DFT results

Q: What does HSE give for Li3CuGa4S8 (P-4, no. 81)?
A: The calculated bandgap is 3.30 eV.

Task: estimate the r2SCAN+rVV10 result for Ag2WTe4 (I-42m).
Answer: formation energy per atom 0.03 eV/atom

Q: What does r2SCAN+rVV10 give for Cs16Cd8OTe15 (Pmn21, no. 31)?
A: The theoretical density is 4.76 g cm⁻³, the energy relative to the most stable decomposition products is 22 meV atom⁻¹ and the atomization energy per atom is 2.68 eV/atom.

Q: What does r2SCAN+rVV10 give for K4Ba8SbAs3O4 (Pm, no. 6)?
A: The volume is 28.8 Å³ per atom.

Task: estimate the r²SCAN result for MnN4 (I41/amd).
Answer: maximum magnetic moment on an individual atom 2.99 μB, saturation magnetisation μ_0M_s 0.49 T, absolute value of the spin polarization at E_F 100 % and energy change from FM to the most stable non-FM ordering 67 meV per magnetic atom

Task: estimate the r²SCAN result for Sr2ZnO2Cl2 (I4/mmm).
Answer: net magnetization 0.00 μB per atom

Q: What does r²SCAN give for NaBiTe2 (R-3m, no. 166)?
A: The formation energy per atom is -0.65 eV/atom.

Task: estimate the r2SCANh result for Rb2Pd3S4 (Fmmm, no. 69).
Answer: net magnetization 0.00 μB per atom

Q: What does HSE give for LaAcN2 (R-3m)?
A: The calculated bandgap is 0.62 eV.

Task: estimate the r2SCAN+D4 result for Y2Cu2O2(OH)SeS (R3m, no. 160).
Answer: formation energy per atom -2.10 eV/atom

Q: What does r²SCAN give for ZnTh2N2 (I4/mmm, no. 139)?
A: The compression modulus is 71 GPa.

Task: estimate the r²SCAN result for Ba2BiNbO6 (R-3).
Answer: theoretical density 7.08 g cm⁻³, energy relative to the most stable decomposition products 22 meV atom⁻¹ and atomization energy per atom 5.68 eV/atom

Q: What does GGA-PBEsol give for Ti29S30 (Cm, no. 8)?
A: The formation energy per atom is -1.62 eV/atom.

Q: What does r²SCAN give for Zr6O11(100) (Pmm2, no. 25)?
A: The surface energy is 1.57 J m-2.

Q: What does r²SCAN give for Hf3TaWSi3N(2-1-12) (P-31m, no. 162)?
A: The electron work function is 3.95 eV.

Q: What does GGA-PBEsol give for VMoAl3Si (Pc, no. 7)?
A: The theoretical density is 4.93 g cm⁻³ and the N(E_F) is 0.44 per eV per atom.

Q: What does r²SCAN give for Eu2Si (Pnma)?
A: The net magnetization is 4.67 μB per atom.

Q: What does r2SCAN+rVV10 give for the (103) surface of In2SnBi (P4mm)?
A: The surface energy is 0.45 J m-2.

Task: estimate the r2SCAN+rVV10 result for VO2F·H2O (Pc, no. 7).
Answer: formation energy per atom -1.99 eV/atom

Task: estimate the r²SCAN result for the (010) surface of BaSi2B2O8 (Pnma).
Answer: surface energy 0.88 J m-2

Q: What does r2SCANh give for Zn12PbSn5Si6P24 (C2, no. 5)?
A: The formation energy per atom is -0.33 eV/atom.

Task: estimate the r²SCAN result for V2ReN3(10-10) (P-6m2, no. 187).
Answer: surface energy 1.73 J m-2

Task: estimate the r²SCAN result for Sr6Te2O13 (P1, no. 1).
Answer: net magnetization 0.00 μB per atom

Q: What does the study of adsorption in BEEF-vdW (on RPBE's structures) give for RhBi3(100) (Im-3, no. 204) (slab: large)?
A: The σ(E_ads) of OOH from the BEEF-vdW ensemble is 0.41 eV.

Task: estimate the r2SCAN+rVV10 result for La4Pd2ThTe8 (P2, no. 3).
Answer: calculated bandgap 1.12 eV

Q: What does r2SCAN, against HSE06's band edges give for sodium at the strontium position (Na(Sr)) in Sr12Ga8Al6O32Te (I-4, no. 82)?
A: The acceptor ionisation energy (E_A − E_V) is 1.25 eV and the ionization energy of the deepest defect level, measured from the nearer band edge is 1.10 eV.

Task: estimate the r2SCAN+rVV10 result for changchengite (BiIrS).
Answer: compression modulus 144 GPa

Task: estimate the r²SCAN result for LiLa2CuO2Se2 (P-4m2, no. 115).
Answer: shear elastic modulus 42 GPa and elastic modulus (E) 106 GPa

Task: estimate the GW (G0W0@r2SCAN) result for β-diboron trioxide (Cmc21, no. 36).
Answer: calculated bandgap 12.09 eV
In experiments on B2O3 (phase not stated), the band gap is 9.0 eV.

Q: What does r2SCAN+rVV10 give for LiMgCd2ZnInS6 (P2/m, no. 10)?
A: The shear elastic modulus is 15 GPa and the elastic modulus (E) is 40 GPa.

Q: What does r2SCAN+rVV10 give for CaCo2O4(110) (P2/m, no. 10) (no spin)?
A: The surface energy is 1.87 J m-2.

Q: What does r2SCAN+rVV10 give for Li3NbS4 (I41/amd, no. 141)?
A: The net magnetization is 0.00 μB per atom.